Task: estimate the PBE result for Ag2YInTe4 (space group I-4, no. 82) (periodic 1/1 multilayer) (remark: doubtful: it includes the strain energy of another functional's geometry).
Answer: E_f -0.46 eV atom⁻¹

Q: What does LDA give for ordered MoS0.5Se1.5 (space group P3m1, no. 156)?
A: The electron band mass is 0.52 m₀.